Simulation summary

| Formula | System | Functional | Remark | log10 of the prefactor of the reaction from the adsorbed state in s⁻¹ at 250 °C | log k (base 10, k in s⁻¹) for the surface reaction from the adsorbed state at 250 °C |
|---|---|---|---|---|---|
| OH-terminated amorphous SiO2 (4.1 OH nm⁻²) | reaction O-H* + Mo(cht)(CO)3 → O-Mo(CO)3(cht·H)* (Mo(cht)(CO)3 = tricarbonyl(cycloheptatriene)molybdenum) at a full inhibitor layer of butylphosphonic acid (bound by BuPO3H2 + OH* → PC4H10O3* + H2O; 3.4 per nm²), 1.45 nm² cell, gas at 10 Pa | transition-state theory on r2SCAN+rVV10 | not checked against measurements; an unconfirmed saddle; one patch of a glass that a learned potential made; the slab has a lower form; with estimated vibrations | 12.6 | -12.8 |